According to PBE0-D3(BJ)/SMD//B3LYP-D4 with 12 explicit outer waters, the ionization equilibrium [Y(C6H4O2)(H2O)6]⁺ ⇌ H⁺ + [Y(C6H4O2)(OH)(H2O)5] in aqueous media (ligand, in any protonation state: catecholate) (remark: the same calculation in ωB97M-V/SMD missed its lab check; the method's mean absolute error on like measurements is 2.2 log units) has a pKa (25 °C) of 10.5. At the ωB97M-V/C-PCM//B3LYP-D4 with no outer waters and a literature proton hydration energy level, the aqueous equilibrium [Fe(C2H6O7P2)(H2O)4] ⇌ [Fe(C2H5O7P2)(H2O)4]⁻ + H⁺ (ligand, in any protonation state: 1-hydroxyethane-1,1-diphosphonate) (remark: the same calculation in ωB97M-V/SMD missed its lab check) shows a pKa (25 °C) of 7.0. According to r2SCAN-D4/SMD//B3LYP-D4 with no outer waters and a literature proton hydration energy, the ionization of the monoanion [Au(C3H3O4)(OH)]⁻ to the dianion [Au(C3H2O4)(OH)]²⁻ and H⁺ in aqueous media (ligand, in any protonation state: malonate) (remark: the same calculation in ωB97M-V/SMD missed its lab check; the method's mean absolute error on like measurements is 4.0 log units) has a pKa (25 °C) of 9.9. At the PBE0-D3(BJ)/SMD//B3LYP-D4 with no outer waters and a literature proton hydration energy level, [Co(H3SiO4)(H2O)5]2+ = [Co(H3SiO4)(OH)(H2O)4]+ + H+ (aqueous) (ligand, in any protonation state: silicate) (remark: the same calculation in ωB97M-V/SMD missed its lab check; the method's mean absolute error on like measurements is 4.1 log units) shows a pKa (25 °C) of -0.2. At the ωB97M-V/SMD//B3LYP-D4 with 12 explicit outer waters plus a DLPNO-CCSD(T) correction found without them level, the aqueous equilibrium [Sc(H2PO4)(H2O)5]²⁺ ⇌ [Sc(HPO4)(H2O)5]⁺ + H⁺ (ligand, in any protonation state: phosphate) (remark: the same calculation in ωB97M-V/SMD missed its lab check; the method's mean absolute error on like measurements is 1.9 log units) shows a pKa (25 °C) of 1.2. According to ωB97M-V/C-PCM//B3LYP-D4 with no outer waters and a literature proton hydration energy, the solution-phase equilibrium [Sn(C2H8NO)(OH)(H2O)3]²⁺ ⇌ [Sn(C2H7NO)(OH)(H2O)]⁺ + H⁺ + 2 H2O (solvent: water) (ligand, in any protonation state: ethanolamine) (remark: the same calculation in ωB97M-V/SMD missed its lab check) has a pKa (25 °C) of -3.5. At the r2SCAN-D4/SMD//B3LYP-D4 with no outer waters and a literature proton hydration energy level, the aqueous equilibrium [Ge(C2O4)2(H2O)2] ⇌ [Ge(C2O4)2(OH)(H2O)]⁻ + H⁺ (ligand, in any protonation state: oxalate) (remark: the same calculation in ωB97M-V/SMD missed its lab check; the method's mean absolute error on like measurements is 4.0 log units) shows a pKa (25 °C) of -8.8. At the LC-ωPBE-D3(BJ)/SMD//B3LYP-D4 with no outer waters and a literature proton hydration energy level, the aqueous equilibrium [Ni(CH2N5)2(H2O)4] ⇌ [Ni(CH2N5)2(OH)(H2O)3]⁻ + H⁺ (ligand, in any protonation state: 5-aminotetrazolate) (remark: the same calculation in ωB97M-V/SMD missed its lab check; the method's mean absolute error on like measurements is 4.1 log units; a species may have a lower form) shows a pKa (25 °C) of 15.8. According to ωB97M-V/SMD//B3LYP-D4 with 12 explicit outer waters, the aqueous acid–base equilibrium [Sr(C6H4O2)(H2O)6] ⇌ H⁺ + [Sr(C6H4O2)(OH)(H2O)5]⁻ (ligand, in any protonation state: catecholate) (remark: this method missed its lab check; the method's mean absolute error on like measurements is 1.6 log units; a species often fell apart among outer waters) has a pKa (25 °C) of 14.4 and a standard-state reaction Gibbs free energy (25 °C) of 82.2 kJ/mol. At the PBE0-D3(BJ)/SMD//B3LYP-D4 with no outer waters and a literature proton hydration energy level, the formation of [Zr(C6H5O7)(OH)2(H2O)2]⁻ from aqueous [Zr(C6H5O7)(OH)(H2O)4] with release of H2O and H⁺ (ligand, in any protonation state: citrate) (remark: the same calculation in ωB97M-V/SMD missed its lab check; the method's mean absolute error on like measurements is 4.1 log units) shows a pKa (25 °C) of 1.9. At the r2SCAN-D4/SMD//B3LYP-D4 with 12 explicit outer waters level, the reaction [Ce(C3H2O4)2(H2O)4]⁻(aq) ⇌ [Ce(C3H2O4)2(OH)(H2O)2]²⁻(aq) + H2O + H⁺(aq) (ligand, in any protonation state: malonate) (remark: the same calculation in ωB97M-V/SMD missed its lab check; the method's mean absolute error on like measurements is 2.6 log units; Ce's f orbital was held fixed, which can move it by several kJ/mol) shows a pKa (25 °C) of 10.5. According to ωB97M-V/C-PCM//B3LYP-D4 with no outer waters and a literature proton hydration energy, the aqueous equilibrium [Pb(C2O4)(H2O)2] ⇌ [Pb(C2O4)(OH)(H2O)]⁻ + H⁺ (ligand, in any protonation state: oxalate) (remark: the same calculation in ωB97M-V/SMD missed its lab check) has a pKa (25 °C) of 6.4. According to ωB97M-V/SMD//B3LYP-D4 with 12 explicit outer waters, [Cd(C2H8N2)(H2O)4]2+ = [Cd(C2H8N2)(OH)(H2O)3]+ + H+ (aqueous) (ligand, in any protonation state: ethylenediamine) (remark: this method missed its lab check; the method's mean absolute error on like measurements is 1.6 log units) has a pKa (25 °C) of 8.8 and a standard-state reaction Gibbs free energy (25 °C) of 50.5 kJ/mol. At the DLPNO-CCSD(T)/CBS//B3LYP-D4 plus ωB97M-V/SMD solvation with no outer waters and a literature proton hydration energy level, the ionization equilibrium [Pd(C2H3O2)(H2O)3]⁺ ⇌ H⁺ + [Pd(C2H3O2)(OH)(H2O)2] in aqueous media (ligand, in any protonation state: acetate) (remark: the same calculation in ωB97M-V/SMD missed its lab check; the method's mean absolute error on like measurements is 4.4 log units) shows a pKa (25 °C) of 2.7. According to PBE0-D3(BJ)/SMD//B3LYP-D4 with 12 explicit outer waters, the acid dissociation equilibrium [Ru(C2H7NO)2(H2O)2]³⁺ ⇌ [Ru(C2H6NO)(C2H7NO)(H2O)2]²⁺ + H⁺ in water (ligand, in any protonation state: ethanolamine) (remark: the same calculation in ωB97M-V/SMD missed its lab check; the method's mean absolute error on like measurements is 2.2 log units; a structure keeps a stray imaginary mode) has a pKa (25 °C) of -0.2. According to ωB97M-V/SMD//B3LYP-D4 with 12 explicit outer waters, the ionization equilibrium [Ce(C6H5O7)(H2O)5]⁺ ⇌ H⁺ + [Ce(C6H5O7)(OH)(H2O)4] in aqueous media (ligand, in any protonation state: citrate) (remark: this method missed its lab check; the method's mean absolute error on like measurements is 1.6 log units) has a pKa (25 °C) of 8.1 and a standard-state reaction Gibbs free energy (25 °C) of 46.2 kJ/mol.